* ordered Mg0.6Zn0.4O (space group C2/m, no. 12), neutral oxygen-site vacancy (VO) (next to 5 Mg and 1 Zn), 30-atom supercell, elemental reference states: PBEsol formation energy 6.03 eV